Computed values

HSEsol+SOC gives CsPtF6(11-20) surface (R-3m, rhombohedral) (4.0 Å film) a DOS near E_F (about ±0.2 eV) of 0.699 states/eV per atom.

GGA-PBEsol predicts that Rh4InSe8 (F-43m, cubic) has a ΔE_f of -0.42 eV atom⁻¹.

r²SCAN predicts that a (10-11) film of PtAg (about 9 Å thick ({20-21} on the underlying hexagonal axes), with Au for the outermost Ag) has a work function φ of 5.10 eV.

r²SCAN gives Sr2CaYMg8Pt4 (Cm) a D_calc of 5.682 g/cc, a mean nearest-neighbour (NN) spacing of 2.811 Å, a unit-cell parameter a of 8.515 Å, a lattice parameter b of 16.43 Å, a cell parameter along the c axis of 5.752 Å and a β angle of the conventional unit cell of 111.7 deg.